First-principles data

Calculations on Y6BiO12 (R-3) (-4.5% biaxial strain in the (11-20) plane) with HSE06 yield an average DOS within approximately ±0.4 eV of the Fermi level of 0.186 states/eV per atom, an energy difference ΔE with respect to the unstrained lattice of 41.30 meV per atom and an average in-plane normal stress (+ tensile, − compressive) of -11.87 GPa.